| crystal | case | theory | remark | specific resistance for spin-up electrons [fΩ m²] | RA of the spin-down channel alone [fΩ m²] |
|---|---|---|---|---|---|
| Mn at the Σ3 (111)[1-10] symmetric tilt grain boundary (coherent twin) in fcc Ir | substituting for Ir, 5.21 solute atoms per nm² | LDA + Landauer transport | the same calculation in r2SCAN missed its lab check on pure metals' clean boundaries; what a magnetic solute adds depends strongly on the functional; may not be converged | 0.367 | 0.788 |
| Co-on-Ni substitutional defect at a CsCl-type NiAl Σ5 (210)[001] symmetric tilt CSL boundary | areal solute density 2.73 atoms/nm² | LDA + Landauer transport | the same calculation in r2SCAN missed its lab check on pure metals' clean boundaries; the solute hardly binds there; the solute's site lies off the boundary plane; what a magnetic solute adds depends strongly on the functional; the functionals differ on the solute's moment; may not be converged; its magnetic state is unsure | 1.80 | 1.80 |
| Co_Si substitutional defect at the (101) twin boundary of MnP-type NiSi | areal solute density 1.98 atoms/nm² | LDA + Landauer transport | the same calculation in r2SCAN missed its lab check on pure metals' clean boundaries; a lower structure may exist; what a magnetic solute adds depends strongly on the functional; may not be converged | 5.21 | 5.69 |
| C54 TiSi₂ (131) twin boundary with Mn substituting for Si | coverage of 1.37 solute atoms per nm², with c the longest axis and a the shortest | r2SCAN + Landauer transport | this method missed its lab check on pure metals' clean boundaries; what a magnetic solute adds depends strongly on the functional; may not be converged | 3.65 | 3.76 |
| Mn replacing Si at the Σ = 3 (112)[1-10] symmetrical tilt grain boundary in C1 (fluorite) CoSi₂ | areal solute density 2.89 atoms/nm² | r2SCAN + Landauer transport | this method missed its lab check on pure metals' clean boundaries; what a magnetic solute adds depends strongly on the functional; may not be converged | 4.16 | 3.92 |
| Ni at the Σ3 (112)[1-10] symmetric tilt grain boundary in fcc Rh | substituting for Rh, 5.65 solute atoms per nm² | r2SCAN + Landauer transport | this method missed its lab check on pure metals' clean boundaries; the functionals differ widely on the added resistance; what a magnetic solute adds depends strongly on the functional; the functionals differ on the solute's moment; may not be converged | 0.830 | 0.798 |
| L10 TiAl(101) / 7.2 O atoms per nm² / L10 TiAl(101) junction | bottom layer named first, in-plane close-packed rows parallel, upper lead aligned with lower lead | PBEsol + Landauer transport | the same calculation in r2SCAN missed its lab check on sharp joins of pure metals; an idealized interface; its magnetic state is unsure | 3.92 | 3.92 |
| the Σ7 (0001) twist grain boundary in hcp Ti | - | r2SCAN + Landauer transport | this method missed its lab check; may not be converged | 3.73 | 3.95 |